First-principles data

We ran r2SCAN on a rhombohedral TiNbN2(10-14) slab (R-3m) and found that its work function Φ is 2.9 eV.
We ran r2SCAN on a tetragonal VWMn2Fe2AlSi(111) slab (P-4m2) (spin polarisation off) and found that its work function Φ is 4.3 eV.
When an orthorhombic Mg2Cu(130) slab (Fddd) is calculated with r2SCAN, the work function Φ is 3.9 eV.
We ran r2SCAN on the (210) surface of ScNi4As2 (P42/mnm) (no spin) and found that its work function Φ is 4.0 eV.
We ran r2SCAN on the (112) surface of LaMgSn (Pnma) and found that its work function Φ is 3.4 eV.
We ran r2SCAN on an orthorhombic K2Ag3In(101) slab (Pmma) and found that its work function Φ is 2.3 eV.
When an orthorhombic Ni4C(001) slab (Pmma) is calculated with r2SCAN, the work function Φ is 5.4 eV.
We ran r2SCAN on a cubic Ca3ZnO(110) slab (Pm-3m) and found that its work function Φ is 2.7 eV.
We ran r2SCAN on the (001) surface of BaMgSi (P4/nmm) and found that its work function Φ is 1.6 eV.
We ran r2SCAN on an orthorhombic Ho3Pt(010) slab (Pnma) and found that its work function Φ is 3.0 eV.
When a tetragonal V2Re(116) slab (I4/mmm) is calculated with LDA, the work function Φ is 4.3 eV.
When a tetragonal Mn5Pt6Sb5(120) slab (I-4) is calculated with r2SCAN, the work function Φ is 4.5 eV.
When a trigonal Ti2TaC2N(01-13) slab (P-3m1) is calculated with r2SCAN, the work function Φ is 3.6 eV.
When a rhombohedral Ti3Mo4(01-12) slab (R-3m) is calculated with r2SCAN, the work function Φ is 3.5 eV.
We ran r2SCAN on a cubic Cu12Al(310) slab (Im-3) and found that its work function Φ is 4.7 eV.
When an orthorhombic ScCoSi(101) slab (Pnma) is calculated with r2SCAN, the work function Φ is 3.4 eV.